Crystal & System & Theory & Remark & ΔE_B(O 1s) referenced to the average line position inside the a-Al2O3 layer [eV] \\
\hline
Al2O3-covered, indium-terminated InP(001) & O atom (bonded to 3 Al at 1.74 to 1.91 Å; 1.7 Å into the amorphous Al2O3 from the interface) in a stack & HSE06 ΔSCF & atoms' shifts narrowly missed their lab check; one small model of the interface & -0.97 \\